Task: estimate the HSEsol result for As substituting for Al (11-fold site) in δ-Pd2Al3 in P-3m1 (1 in 27).
Answer: DOS within ~0.4 eV of EF 0.201 states/eV per atom

Task: estimate the HSE06 result for the neutral Va_{Si} defect in Sc₆PdSi₂ in P31m (27-atom cell, from the pure elements) (remark: doubtful: it includes the strain energy of another functional's geometry).
Answer: ΔEf 2.38 eV

Q: What does PBEsol give for the Zn_{Ir} defect in IrCo₃Ag₃Cu in P4̄m2 (1 in 4)?
A: The substitution energy is -1.33 eV.

Task: estimate the r2SCAN+rVV10 result for a cotunnite hafnium oxide(010) slab (9.9 Å film).
Answer: surface energy σ 1.82 J m⁻²

Q: What does LDA give for Sc₆SnGeS₄ in C2/m?
A: The DOS within ~0.4 eV of EF is 0.559 states/eV per atom.

Q: What does PBEsol give for Sc₂Rh₅GaB₂ in P4/mbm?
A: The DOS within ~0.4 eV of EF is 0.303 states/eV per atom.

Task: estimate the PBEsol result for a neutral Ne interstitial in Mg3Pt3In2 in P63/mcm (32-atom cell).
Answer: DOS within ~0.4 eV of EF 0.340 states/eV per atom

Q: What does HSE06+D3 give for a sheet of LaH2Cl in R-3m (1 layer)?
A: The ionisation energy is 6.61 eV.